First-principles data

[r²SCAN+U] CuF6HgZn (No. 15): magnetic moment = 0.11 μB per atom
[r2SCAN] Ca2CoCu3Ge4 (No. 115): volume = 17.1 Å³ per atom
[r2SCAN] La2MgRh3Sn4 (P-4m2): mean Bader basin volume (La) = 23.4 Å³, mean Bader basin volume (Mg) = 6.7 Å³, mean Bader basin volume (Rh) = 24.2 Å³, mean Bader basin volume (Sn) = 25.3 Å³
[r2SCAN] Mo6Nb5Zr (No. 71): absorption of a small sphere in water (400 to 700 nm) = 12 μm²/μm³, absorption of a small sphere in water (700 to 1350 nm) = 3.8 μm²/μm³
[r²SCAN+U shifted to the HSE06 gap] NiO8P2Ti (No. 11): onset of direct absorption at 1 per μm = 4.28 eV, theoretical onset above band gap = 0.09 eV, onset of direct absorption at 10 per μm = 4.43 eV, direct absorption at 589 nm = 0.00 per μm, efficiency of an ideal solar cell 0.5 μm thick by direct absorption = 0.0 %
[r²SCAN+rVV10] C8H7KS2 (No. 14): electron effective mass = 5.30 electron masses
[r2SCAN] In3Mg2S8V (No. 166): bulk modulus = 75 GPa
[r2SCAN] Ni3Pt4V2 (No. 12): elastic constant (C11) = 380 GPa, elastic constant (C12) = 221 GPa, elastic constant (C13) = 163 GPa, elastic constant (C22) = 356 GPa, elastic constant (C23) = 207 GPa, elastic constant (C33) = 408 GPa
[r2SCAN] Hf6IrSn2 (No. 189): absorption of a small sphere in water (400 to 700 nm) = 15 μm²/μm³, absorption of a small sphere in water (700 to 1350 nm) = 5.1 μm²/μm³
[r²SCAN+rVV10] AgLa2RbS4 (No. 63): energy above hull = 3 meV/atom, cohesive energy = 5.02 eV/atom, density = 4.57 g/cm³
[r²SCAN+rVV10] Ag5SrTe4 (No. 71): elastic constant (C11) = 77.5 GPa, elastic constant (C12) = 55.9 GPa, elastic constant (C13) = 26.8 GPa, elastic constant (C22) = 76.5 GPa, elastic constant (C23) = 35.8 GPa, elastic constant (C33) = 44.5 GPa
[HSE06] Ca2NpO6Rb (No. 146): theoretical band gap = 3.30 eV
[r2SCAN] GaIn3La3 (No. 12): formation energy = -0.66 eV per atom
[r2SCAN] CaLa2S4Y (No. 10): formation energy = -2.37 eV per atom
[r2SCAN] Bi2Hf4V (No. 140): states at the Fermi level per eV per atom of its element (Hf 5d) = 1.00, states at the Fermi level per eV per atom of its element (V 3d) = 0.37, states at the Fermi level per eV per atom of its element (Bi 6s) = 0.005, states at the Fermi level per eV per atom of its element (Bi 6p) = 0.16
[r2SCAN] Ag2GaS4Y (No. 1): formation energy = -1.01 eV per atom
[r2SCAN] Al2Gd6S14Si (No. 143): mean Bader basin volume (Gd) = 16.6 Å³, mean Bader basin volume (Al) = 4.8 Å³, mean Bader basin volume (Si) = 5.4 Å³, mean Bader basin volume (S) = 26.9 Å³
[r2SCAN] CuNiSn4Sr2 (No. 38) (remark: metallic, and in good metals electrons carry most of the heat): bulk over shear modulus = 1.84, longitudinal sound speed = 3.98 km/s, transverse sound speed = 2.23 km/s, mean sound speed = 2.48 km/s, Debye temperature = 253 K, minimum lattice thermal conductivity = 0.55 W/(m K)
[r²SCAN+rVV10] AgHfLiTe3 (No. 11): nearest neighbours (Ag–Te) = 2.70 Å, nearest neighbours (Hf–Te) = 2.86 Å, nearest neighbours (Li–Te) = 2.96 Å
[r²SCAN with spin–orbit coupling] Ga2PoS4 (No. 87): valence spin splitting = 0.00 meV, valence spin splitting coefficient α = 0.00 eV Å, conduction spin splitting = 0.00 meV, conduction spin splitting coefficient α = 0.00 eV Å
[r²SCAN+rVV10] Cs3KO5Sb2 (No. 8): electron mass (along b) = 1.2 m_e, electron mass (at 6° from c) = 1.6 m_e, electron mass (at 6° from the normal to the bc plane) = 2.9 m_e
[r²SCAN+rVV10] BH8N (No. 28): electron effective mass = 0.56 electron masses
[r2SCAN] Be17Hf2 (No. 166): mean Bader charge (Hf) = 1.38 e
[r2SCAN] Nb12Sn3As (Pmmm): states at Fermi level with spin-orbit coupling = 1.20 per eV per atom
[r2SCAN] Ge3La2MnPt4 (No. 115): states at the Fermi level = 0.43 per eV per atom
[r2SCAN] BaCoLa2S5 (No. 140): nearest neighbours (Co–S) = 2.26 Å, nearest neighbours (La–S) = 2.84 Å, nearest neighbours (Ba–S) = 3.40 Å
[r²SCAN shifted to the HSE06 gap] MgB2H6 (P1): onset of direct absorption at 1 per μm = 6.59 eV, theoretical onset above band gap = 0.04 eV, onset of direct absorption at 10 per μm = 6.66 eV, direct absorption at 589 nm = 0.00 per μm, efficiency of an ideal solar cell 0.5 μm thick by direct absorption = 0.0 %
[r2SCAN] PuS4Sc2 (No. 63): states at the Fermi level per eV per atom of its element (Sc 3d) = 0.21, states at the Fermi level per eV per atom of its element (Pu 6d) = 0.12, states at the Fermi level per eV per atom of its element (Pu 5f) = 2.30, states at the Fermi level per eV per atom of its element (S 3p) = 0.024
[r²SCAN+rVV10] C15H8ClN2O3Re (No. 12): energy above hull = 207 meV/atom, cohesive energy = 5.64 eV/atom, density = 2.39 g/cm³, formation energy with spin-orbit coupling = -0.246 eV/atom
[r2SCAN] GaPt12Sn3 (No. 123), Sn-119 Mossbauer data: mean isomer shift against CaSnO3 or SnO2 = 1.43 mm/s
[r2SCAN] CaFeOSe (No. 36): electron effective mass = 2.60 electron masses
[r²SCAN+rVV10] EuH4O8P2 (No. 1): magnetic moment = 0.47 μB per atom